Simulation summary

We ran PET-OMat-S (machine-learned potential) on the (110) HfZr2Zn3 surface (P4/mmm) (4.6 Å thick layer) and found that its surface formation energy is 1.53 J/m².

We ran r2SCAN on the (100) surface of RbKPtTe2 (Imm2) (10.0 Å film) (remark: doubtful) and found that its WF is 3.45 eV.

When Mg3Cd5S6Se2 (Cm) is calculated with vdW-DF2, the computed max. energy gap near E_F is 1.524 eV and the computed energy of the lowest unoccupied state relative to the highest occupied state is 1.524 eV.

We ran rMS-RPBEl on V2MnMo (P4/mmm) (remark: doubtful: it includes the strain energy of another functional's geometry) and found that its mixing enthalpy with respect to Pm-3m VMo and Pm-3m VMn is 71.01 meV per atom.

We ran vdW-DF-C09 on Ta substituting for Ti in ZrTiSe4 (P2/m) (1 in 4) and found that its DOS within ~0.4 eV of E_F is 0.364 states/eV per atom.

When a sheet of HfZrS4 (C2/m) (1 layer) is calculated with HSE06+D3, the computed VBM–CBM gap is 2.03 eV.

We ran LAK on Ga substituting for Sn in CaSnO3 (R-3) (1 in 8) and found that its net μ_spin per cell is 1 μ_B and its maximum local spin moment is 0.111 μ_B.

When Zn6SiGe2O12 (P1) is calculated with r2SCAN-L, the electron effective mass m* is 0.32 m_0.

We ran vdW-DF3-opt1 on a neutral Pt vacancy (11-fold site) in Pt4Sn (C2/c) (30-atom cell, Pt-rich) (remark: doubtful: it includes the strain energy of another functional's geometry) and found that its defect formation energy is 1.03 eV.

When the (110) MoCo3Al2 surface (P4/mmm) (3.9 Å thick layer) is calculated with PBEsol, the WF is 4.65 eV.

We ran HSE06 on the (11-20) Fe2PtNi surface (R-3m) (5.2 Å thick layer) and found that its magnetic moment per atom is 1.93 μ_B/atom.

When the neutral fluorine self-interstitial in Rb2NiF5 (P4/mmm) (32 atoms per supercell) is calculated with r2SCAN, the net μ_spin per cell is 3 μ_B and the maximum local spin moment is 0.782 μ_B.

We ran PBEsol on Pb substituting for Ga in URhGa (P-62m) (16.7% Pb) and found that its DOS within ~0.4 eV of E_F is 1.734 states/eV per atom, its spin polarisation of the electronic states near the Fermi level is 57.26 %, its net μ_spin per cell is 10.16 μ_B and its maximum local spin moment is 1.516 μ_B.

We ran r2SCAN on SrCa2LaRu (P4/mmm) and found that its DOS within ~0.4 eV of E_F is 0.862 states/eV per atom.

We ran PET-MAD-S 1.6 (machine-learned potential) on a neutral vacancy on the carbon sublattice (site 3 of 6) in Ta4NbV3C8 (Pmm2) (relative to the pure elements, supercell of 32 atoms) and found that its defect formation energy is 0.53 eV.

We ran r2SCAN on ScPdCu4 (F-43m) and found that its average volume per atom is 13.5 Å3/atom.